| Formula | Space group | System | Method | CBM depth below vacuum [eV] |
|---|---|---|---|---|
| (100) Ga₂MgN₄Si surface | #121 | 11.4 Å film | r2SCAN meta-GGA | 5.6 |
| (112̄0) KO₂Tl surface | #166 | 6.9 Å film | r2SCAN meta-GGA | 3.1 |
| Sr2ZnPAs | - | (100) film, about 14 Å thick (on the ordered crystal's own axes) | r2SCAN meta-GGA | 2.4 |
| In2Ga3AsSb4 | R3m | (11-20) surface, 6.6 Å film | DFT-LDA | 4.6 |
| (100) perovskite GaO₃Y surface | - | 11.1 Å film | HSE06 hybrid DFT | 2.9 |
| (010) Cd₃PbSe₂Te₂ surface | #38 | 15.1 Å film | r2SCAN meta-GGA | 3.6 |
| (112̄0) AgF₂H surface | #166 | 7.4 Å film | GGA-PBEsol | 4.2 |
| RhAsTe | - | (001) film, about 12 Å thick, with P for the outermost As | HSE06 hybrid DFT | 4.6 |